Simulation summary

Compound, System, Method, Remark, Result
clean Ni(111) single-crystal surface, "ordered monolayer of the phosphonic acid C10H6F17O3P (R-PO(OH)2 → RPO3H* + ½ H2, R = 1H,1H,2H,2H-perfluorodecyl), molecules packed at 2.75 per nm², 1 to a cell", r2SCAN+rVV10 on rev-vdW-DF2 geometries, not checked against measurements, "reaction energy per molecule (from the uncoated surface and the gas, negative if favourable) -2.36 eV; work function of the uncoated surface 5.01 eV"
clean Cu(100) single-crystal surface, "ordered monolayer of the thiol C11H25NS (R-SH → RS* + ½ H2, R = 11-aminoundecyl), molecules packed at 4.51 per nm², 2 to a cell", optB88-vdW on rev-vdW-DF2 geometries, not checked against measurements; without the metal adatoms that real thiolates bind, "reaction energy per molecule (from the uncoated surface and the gas, negative if favourable) -2.72 eV"
unfunctionalized MgO(100), "ordered monolayer of the carboxylic acid C5H10O2 (R-COOH → RCOO* + H*, R = butyl, H* on a surface anion), molecules packed at 3.79 per nm², 1 to a cell", optB88-vdW on rev-vdW-DF2 geometries, not checked against measurements, "reaction energy per molecule (from the uncoated surface and the gas, negative if favourable) -1.89 eV"
bare GaN(10-10), "ordered monolayer of the carboxylic acid C3H6O2 (R-COOH → RCOO* + H*, R = ethyl, H* on a surface anion), 3.04 molecules per nm², 1 per cell", rev-vdW-DF2, not checked against measurements, "reaction energy per molecule (from the uncoated surface and the gas, negative if favourable) -3.53 eV; reaction energy per area (from the uncoated surface and the gas, negative if favourable) -10.7 eV/nm²"
uncovered (10-10) surface of hexagonal wurtzite-type ZnO, "ordered monolayer of the carboxylic acid C12H25NO2 (R-COOH → RCOO* + H*, R = 11-aminoundecyl, H* on a surface anion), molecules packed at 4.47 per nm², 3 to a cell", rev-vdW-DF2, not checked against measurements, "reaction energy per molecule (from the uncoated surface and the gas, negative if favourable) -2.90 eV; reaction energy per area (from the uncoated surface and the gas, negative if favourable) -13.0 eV/nm²"
unfunctionalized RuAl(110), "ordered monolayer of the carboxylic acid C7H6O2 (R-COOH → RCOO* + ½ H2, R = phenyl), molecules packed at 3.19 per nm², 2 to a cell", BEEF-vdW on rev-vdW-DF2 geometries, "not checked against measurements; r2SCAN+rVV10's magnetism here may be an artefact; a carboxylate has bent over, and binds through its carbon too; a ring has leant over, and binds through its carbons", "reaction energy per molecule (from the uncoated surface and the gas, negative if favourable) -1.00 eV"
alpha-phase Al2O3 with a clean exposed (0001) plane, "ordered monolayer of the carboxylic acid C7H5F9O2 (R-COOH → RCOO* + H*, R = 1H,1H,2H,2H-perfluorohexyl, H* on a surface anion), molecules packed at 2.04 per nm², 2 to a cell", BEEF-vdW on rev-vdW-DF2 geometries, "not checked against measurements; includes a rearrangement of the surface; a surface atom has sunk, which raises the work function, and another form may be as low", "reaction energy per molecule (from the uncoated surface and the gas, negative if favourable) -2.64 eV"
clean Al(111) single-crystal surface, "ordered monolayer of the alkyne C6H10 (R-C≡CH → RCC* + ½ H2, R = butyl), molecules packed at 4.84 per nm², 1 to a cell", BEEF-vdW on rev-vdW-DF2 geometries, not checked against measurements; a thicker slab binds a little more weakly, "reaction energy per molecule (from the uncoated surface and the gas, negative if favourable) -0.59 eV"
bare Pt(111), "ordered monolayer of the alcohol C4H10O (R-OH → RO* + ½ H2, R = butyl), 5 molecules per nm², 1 per cell", BEEF-vdW on rev-vdW-DF2 geometries, not checked against measurements, "reaction energy per molecule (from the uncoated surface and the gas, negative if favourable) 0.48 eV; work function of the uncoated surface 5.92 eV"
unfunctionalized AlN(10-10), "ordered monolayer of the alcohol C18H38O (R-OH → RO* + H*, R = octadecyl, H* on a surface anion), molecules packed at 2.59 per nm², 2 to a cell", rev-vdW-DF2, not checked against measurements, "reaction energy per molecule (from the uncoated surface and the gas, negative if favourable) -4.56 eV; reaction energy per area (from the uncoated surface and the gas, negative if favourable) -11.8 eV/nm²"
bare Co(0001), "ordered monolayer of the sulfonic acid C10H5F17O3S (R-SO3H → RSO3* + ½ H2, R = 1H,1H,2H,2H-perfluorodecyl), 3.81 molecules per nm², 2 per cell", BEEF-vdW on rev-vdW-DF2 geometries, not checked against measurements, "reaction energy per molecule (from the uncoated surface and the gas, negative if favourable) -1.77 eV; work function of the uncoated surface 5.14 eV"
clean β-Mo2N(001) slab, "ordered monolayer of the phosphonic acid C8H19O3P (R-PO(OH)2 → RPO3H* + ½ H2, R = octyl), molecules packed at 3.69 per nm², 2 to a cell", optB88-vdW on rev-vdW-DF2 geometries, "not checked against measurements; r2SCAN+rVV10's magnetism here may be an artefact; the uncoated surface has a lower, rebuilt form; protons moved, so the layer isn't quite the equation's product", "reaction energy per molecule (from the uncoated surface and the gas, negative if favourable) -4.15 eV"
clean W(110) single-crystal surface, "ordered monolayer of the thiol C18H38S (R-SH → RS* + ½ H2, R = octadecyl), molecules packed at 3.54 per nm², 1 to a cell", r2SCAN+rVV10 on rev-vdW-DF2 geometries, not checked against measurements, "reaction energy per molecule (from the uncoated surface and the gas, negative if favourable) -4.07 eV; work function of the uncoated surface 5.02 eV"
clean Au(111) single-crystal surface, "ordered monolayer of the thiol C6H5F9S (R-SH → RS* + ½ H2, R = 1H,1H,2H,2H-perfluorohexyl), molecules packed at 3.43 per nm², 1 to a cell", optB88-vdW on rev-vdW-DF2 geometries, not checked against measurements; without the metal adatoms that real thiolates bind; without the herringbone reconstruction, "reaction energy per molecule (from the uncoated surface and the gas, negative if favourable) -1.25 eV"
clean rutile GeO2(110), "ordered monolayer of the alcohol C8H18O (R-OH → RO* + H*, R = octyl, H* on a surface anion), molecules packed at 3.74 per nm², 2 to a cell", r2SCAN+rVV10 on rev-vdW-DF2 geometries, "not checked against measurements; sensitive to the slab's thickness; protons moved, so the layer isn't quite the equation's product", "reaction energy per molecule (from the uncoated surface and the gas, negative if favourable) -2.23 eV"
unfunctionalized TiN(100), "ordered monolayer of the phosphonic acid C6H2F5O3P (R-PO(OH)2 → RPO3H* + ½ H2, R = pentafluorophenyl), molecules packed at 3.2 per nm², 2 to a cell", optB88-vdW on rev-vdW-DF2 geometries, not checked against measurements, "reaction energy per molecule (from the uncoated surface and the gas, negative if favourable) -3.83 eV"